DFT results

SiO₂(101) (α-cristobalite, 4.9 single silanols/nm²), reaction O-H* + WCl6 → O-WCl5* + HCl (first ligand exchange), 1.63 nm² supercell
functional: HSE06-D3(BJ)//r2SCAN+rVV10
remark: not checked against measurements
pre-reaction adsorption energy (negative = energetically favorable): -0.66 eV
E(separated products) − E(separated reactants): -0.83 eV
energy of the adsorbed products relative to the separated reactants, prior to desorption: -1.05 eV
energy cost of releasing the product molecule from the surface into the gas phase: 0.22 eV